Computed values

transition-state theory on optB88-vdW//r2SCAN+rVV10 predicts that tetrakis(dimethylamido)hafnium adsorbed on a full inhibitor layer of butyl(dimethylamino)dimethylsilane (bound by SiMe2(nBu)(NMe2) → SiC8H20N* + ½ H2; 1.9 per nm²), less one molecule per cell, on bare Ru(0001) (1.57 nm² cell, gas at 10 Pa) (remark: not checked against measurements; the inhibitors move aside, over an unknown barrier; with estimated vibrations) has a base-10 logarithm of the equilibrium fractional coverage of the intact adsorbate at 250 °C, without reactions of -0.1. transition-state theory on r2SCAN+rVV10 predicts that tetrakis(dimethylamido)hafnium adsorbed on a full inhibitor layer of FC6H4NH2 (bound by FC6H4NH2 → C6H5NF* + ½ H2; 2.7 per nm²), less one molecule per cell, on bare W(110) (1.48 nm² cell) (remark: not checked against measurements; with estimated vibrations) has a molecular desorption activation energy from the local Arrhenius slope at 250 °C of 1.25 eV, a log10 of the prefactor of molecular desorption in s⁻¹ at 250 °C of 23.7, a log10 of the first-order rate constant for molecular desorption in s⁻¹ at 150 °C of 8.8 and a log10 of the first-order rate constant for molecular desorption in s⁻¹ at 250 °C of 11.6. transition-state theory on optB88-vdW//r2SCAN+rVV10 gives the reaction O-H* + Hf(NMe2)4 → O-Hf(NMe2)3* + HNMe2 (Hf(NMe2)4 = tetrakis(dimethylamido)hafnium) at a full inhibitor layer of butanoic acid (bound by nPrCOOH + OH* → C4H7O2* + H2O; 5.0 per nm²) on amorphous HfO₂ with 6.7 OH/nm² (at a gas pressure of 10 Pa, in a 1.19 nm² simulation cell) (remark: not checked against measurements; from a constrained structure, not a true saddle; one patch of a glass that a learned potential made; the final products' energy is unknown; with estimated vibrations) a log10(net TOF / s⁻¹) at 150 °C, without competing reactions of -69.1, a log10(net TOF / s⁻¹) at 250 °C, without competing reactions of -56.9 and a log10(net TOF / s⁻¹) at 350 °C, without competing reactions of -48.6. r2SCAN+rVV10 predicts that the reaction F* + Hf(MeCp)2Me(OMe) → Me* + Hf(MeCp)2F(OMe) (Hf(MeCp)2Me(OMe) = methoxo(methyl)bis(methylcyclopentadienyl)hafnium) on amorphous SiO₂ slab terminated by 4.1 F per nm² (surface cell area 1.45 nm²) (remark: one patch of a glass that a learned potential made; the slab has a lower form) has a dTS(Hf–F) of the bond formed in the reaction of 3.08 angstrom, a dTS(C–Si) of the bond formed in the reaction of 2.25 angstrom, a dTS(F–Si) of the bond cleaved in the reaction of 1.62 angstrom and a lower bound on ν_imag of the transition state of 126 cm⁻¹.